Calculated properties

single interstitial Nb atom in a-Ni₅₅W₄₅, starting positions at the largest voids, after relaxation, mean over sites
functional: DFT (r2SCAN)
remark: a learned potential made the glass
net Bader charge on Nb in the relaxed resting position: 1.04 e
Bader atomic volume of Nb in the relaxed resting position: 13.2 Å³
local magnetic moment of Nb in the relaxed position: 0 μ_B
nearest-neighbour distance from Nb at its equilibrium position: 2.45 angstrom

amorphous SiO₂ surface with OH at an areal density of 4.1 nm⁻², Nb atom (in Cl3Nb; bonded to 3 Cl, and to 2 O of the surface) of the adsorbed product of the step O-H* + O-NbCl4* → (O)2NbCl3* + HCl (earlier: NbCl5 binds at O-H and loses Cl as HCl), surface concentration Γ = 0.69 nm⁻²
functional: r²SCAN on r²SCAN+rVV10 geometries
remark: one small patch, and a learned potential made the glass; the surface is metastable, as it has a lower form; the product may have lower forms; less sure, as electrons probably drifted into a level that the hole pulls down
Bader atomic charge q(Nb) in the core-hole final state, hole charge counted: 2.39 e
number of electrons gained by the adsorbate on core-hole formation from Bader analysis, which overestimates the charge transfer: 0.52

WSi₂ (space group I4/mmm), Nb incorporated on the Si sublattice (Nb_Si)
functional: DFT (r2SCAN)
net Bader charge of niobium: 1.02 e
local magnetic moment on Nb: 0 μ_B
trace of the relaxation volume tensor: 9.3 Å³
closest Nb-Si contact: 2.63 angstrom
closest Nb-W contact: 2.65 angstrom

Ni₃Si (space group Pm3̄m), Nb diffusion via vacancies, occupying the Ni lattice site, associated with a missing Ni atom
functional: DFT (r2SCAN)
net Bader charge of the Nb atom in the transition state: 1.17 e
local magnetic moment on Nb in the transition state: 0 μ_B
relaxation volume at the saddle point: 8.3 Å³
shortest Nb-Ni interatomic distance at the saddle point: 2.48 angstrom
shortest Nb-Si interatomic distance at the saddle point: 2.56 angstrom